| formula | symmetry | system | functional | result |
|---|---|---|---|---|
| CuSb3Sr2Zn2 | P6_3/mmc | neutral Cu on the Zn site (Cu_{Zn}), simulation box of 48 atoms | HSE06 hybrid DFT | calculated energy of the lowest unoccupied state relative to the highest occupied state 0.000 eV |
| Au8InSn2 | C2/m | (100)-oriented surface, 22.1 Å slab | HSE06 hybrid DFT | N(E) within ~0.2 eV of EF 0.286 states/eV per atom |
| HgNa4P2 | R-3m | - | HSE06@PBE | calculated bandgap energy 1.6 eV |
| ScSe2 | - | neutral missing Se atom (v_{Se}) (4-fold site) in a sheet, simulation box of 36 atoms | HISS | CBM depth below vacuum 4.0 eV |
| CuHf4Pd | Cmmm | neutral missing Cu atom (v_{Cu}), simulation box of 36 atoms | HSE06 hybrid DFT | N(E) within ~0.4 eV of EF 0.526 states/eV per atom |
| ordered Cs0.4Li0.6Br | C2/m | Te substituting for Br (Te_{Br}) (4-fold site), 1-in-15 replacement | DFT (PBEsol) | ΔE_sub 3.1 eV |
| NiPt3Si4 | Pm | - | PET-OMat-S (machine-learned potential) | atomic volume 15 A^3/atom |
| CN2Nb2W | P-6m2 | (11-20)-oriented surface, 5.9 Å slab | r2SCAN meta-GGA | surface energy γ 2.9 J/m² |